Calculated properties

With r2SCAN+rVV10, we obtain for monoclinic K₂NpPuS₄ (P2/m) a neptunium site moment of 3.63 μ_B and a plutonium site moment of 4.77 μ_B. With r²SCAN, we obtain for rhombohedral La₃MnPt₈ (R3m) a manganese site moment of 4.45 μ_B. With r²SCAN, we obtain for orthorhombic Ni₅RhPt₆ (Immm) a rhodium site moment of 0.86 μ_B. With r²SCAN, we obtain for monoclinic Ni₈Rh₂Ge (C2/m) a rhodium site moment of 0.67 μ_B. Calculations on Ni3Rh3Ir2 (C2/m) with r²SCAN yield an iridium site moment of 0.24 μ_B. Calculations on trigonal Ta₂NbFe₈Al (P3m1) with r²SCAN yield a niobium site moment of -0.37 μ_B and an aluminum site moment of -0.10 μ_B. With r2SCAN+U+rVV10, we obtain for trigonal Cs₃Ag₂MnCl₈ (P-3m1) a silver site moment of -0.11 μ_B and a manganese site moment of 4.18 μ_B. With r2SCAN+U, we obtain for trigonal ZnCrPuO₆ (P-31c) a chromium site moment of 2.24 μ_B, a plutonium site moment of 1.67 μ_B and an oxygen site moment of -0.12 μ_B. Calculations on rhombohedral AlCr₂VO₆ (R3) with r2SCAN+U yield a vanadium site moment of 1.51 μ_B. With r²SCAN, we obtain for MoCrRhIr (Pmmm) a molybdenum site moment of -0.68 μ_B, a chromium site moment of 2.46 μ_B, a rhodium site moment of -0.15 μ_B and an iridium site moment of -0.12 μ_B. Calculations on trigonal K₃EuSb₂O₆ (P-3m1) with r²SCAN yield a europium site moment of 5.96 μ_B. With r²SCAN, we obtain for cubic GeV₄Se₄S₄ (F-43m) a vanadium site moment of 1.69 μ_B, a selenium site moment of -0.12 μ_B and a sulfur site moment of -0.06 μ_B. With r²SCAN, we obtain for tetragonal LaCo₂SiP (I4mm) a cobalt site moment of 0.84 μ_B. Calculations on Co6NiPt12 (R-3) with r²SCAN yield a cobalt site moment of 2.20 μ_B and a nickel site moment of 0.92 μ_B. Calculations on monoclinic K₂TaBr₆ (P2₁/c) with r2SCAN+rVV10 yield a tantalum site moment of 0.61 μ_B. Calculations on NiBrF2 (R-3m) with r2SCAN+U+rVV10 yield a nickel site moment of 1.75 μ_B and a fluorine site moment of 0.10 μ_B. With r²SCAN, we obtain for TiFe2Rh (F-43m) a titanium site moment of -0.54 μ_B and a rhodium site moment of 0.57 μ_B. Calculations on Sc2HfNi9 (P63/mmc) with r²SCAN yield a scandium site moment of -0.05 μ_B and a hafnium site moment of -0.04 μ_B. Calculations on orthorhombic CuC₅O₂N₂H₃Br (Pmc2₁) with r2SCAN+rVV10 yield a copper site moment of 0.62 μ_B, an oxygen site moment of 0.05 μ_B, a nitrogen site moment of 0.05 μ_B and a bromine site moment of 0.10 μ_B. Calculations on tetragonal MnPd₁₅Sb₄ (P4/mmm) with r²SCAN yield a manganese site moment of 4.28 μ_B. Calculations on monoclinic Na₃Zn₂PtO₆ (C2/m) with r²SCAN yield a platinum site moment of 0.27 μ_B. Calculations on tetragonal MnFeZn₄ (P4/mmm) with r²SCAN yield a manganese site moment of 3.76 μ_B and an iron site moment of 2.88 μ_B. With r²SCAN, we obtain for VFeIr2 (P4/mmm) a vanadium site moment of -1.12 μ_B, an iron site moment of 2.86 μ_B and an iridium site moment of 0.16 μ_B. Calculations on rhombohedral KBa₂Os₃O₁₂ (R-3m) with r²SCAN yield an osmium site moment of 0.13 μ_B.